Computed values

delafossite AlAuO$_{2}$ (space group R$\bar{3}$m, rhombohedral) was studied in r²SCAN+rVV10, where its formation enthalpy equals -2.18 eV/atom.

Within GGA-PBEsol, the cadmium tin selenide CdSnSe$_{2}$ (space group P$\bar{6}$m2, hexagonal) is found to have a theoretical density of 5.489 g cm⁻³, a mean NN distance of 2.793 Å, a lattice parameter a of 4.838 Å, a c-axis lattice parameter of 5.806 Å and an average Sn-site bond length (4 nearest neighbors) of 2.821 Å.

M'-type lutetium tantalate was studied in GGA-PBE, where its directionally averaged hole effective mass (harmonic mean) equals 1.973 mₑ.

ordered Zr$_{0.5}$Ti$_{0.5}$C (space group P2/m, monoclinic) was studied in GGA-PBEsol, where its theoretical VBM–CBM gap equals 0.00 eV.

Within HSE, an ultrathin sheet of zirconium tin sulfide ZrSnS$_{4}$ (fixed ZrSnSe$_{4}$ cell) is found to have an EA of 6.12 eV.

GeTi$_{3}$O$_{8}$ (space group R3m, rhombohedral) was studied in DFT-LDA, where its atomic volume equals 22.7 Å3/atom.

CuInSe2 (space group R3m) (+1% uniaxial strain along [11-20]) was studied in GGA-PBEsol, where its average Poisson strain equals -0.348 %.

HfGa$_{4}$GeSi$_{2}$O$_{14}$ (space group Cm, monoclinic) was studied in WC, where its theoretical E$_{g}$ (direct) equals 2.751 eV.